{"formula": "Sr₂CaBr₆", "sg": "C2/m", "xc": "r2SCAN0", "theoretical lowest direct bandgap [eV]": 6.510}
{"formula": "Hg₂Zn₅S₇", "sg": "I4̄m2", "xc": "HSE06", "theoretical lowest direct bandgap [eV]": 1.744, "hole effective mass (harmonic mean over directions) [m_e]": 0.512}